DFT results

Crystal  Symmetry  Method  Remark  Formation energy [eV/atom]
W$_{2}$MoS$_{6}$  Cm, no. 8  DFT (LDA)  doubtful: it includes the strain energy of another functional's geometry  -1.04